Simulation summary

crystal & symmetry & theory & volume [Å³ per atom] \\
\hline
La$_4$Al$_4$SeS & C2/m & HSE06 hybrid DFT & 26.0 \\
K$_2$MgZnF$_6$ & Fm$\bar{3}$m & DFT-LDA & 12.5 \\